Simulation summary

Within harmonic transition-state theory on r2SCAN+rVV10//rev-vdW-DF2, Si2H6* dissociation to 2 SiH3* on Mo(110) pre-covered with 8.9 Cl atoms/nm² (1.12 nm² surface supercell) (remark: the same calculation in rev-vdW-DF2 missed its lab check on clean surfaces' barriers; the layer rearranges into a higher form than its reference, and a lower one may exist; any barrier to entering the layer is left out; only an estimate, as no saddle converged) is found to have a log10 of the reactive sticking coefficient at 300 °C, neglecting site blocking by the layer of -12.5.